| Formula | Space group | System | Theory | Remark | Direct multiphonon hole capture cross-section at 300 K, charge state -1 [cm²] |
|---|---|---|---|---|---|
| monoclinic HfO2 | P21/c | Cr on Hf's site, net spin 2 μB at charge 0 and 3 μB at charge -1 | r2SCAN + one-dimensional multiphonon theory with HSE06 coupling | the host also self-traps holes; from an extrapolated curve; other routes probably dominate; such values missed their lab check badly, and real capture can be far faster | 3.7e-15 |